Task: estimate the MACE-MPA-0+D3(BJ) (machine-learned potential) result for LaScO3 (P3m1) (remark: doubtful: the cell is unstable against strain in DFT).
Answer: C11 157.1 GPa, C12 149.6 GPa, C13 78.46 GPa, C33 146.2 GPa and C44 55.55 GPa

Task: estimate the PBE result for trigonal Cd2SbCl (P3m1, No. 156).
Answer: mass density 4.618 g cm⁻³, average nearest-neighbor distance 2.802 Å, unit cell dimension a 4.790 Å, c-axis length 6.915 Å and average distance from the Sb site to its 4 nearest neighbors 2.775 Å

Q: What does PBE give for trigonal ZrWN2 (P3m1, No. 156) (same cell size and shape as TiWN2)?
A: The average nearest-neighbor distance is 1.932 Å and the average distance from the Zr site to its 4 nearest neighbors is 2.029 Å.

Q: What does vdW-DF-C09 give for trigonal Sc2GaN3 (P-3m1, No. 164) (remark: without LO-TO splitting)?
A: The highest phonon wavenumber at q = 0 (without LO–TO splitting) is 649 cm-1.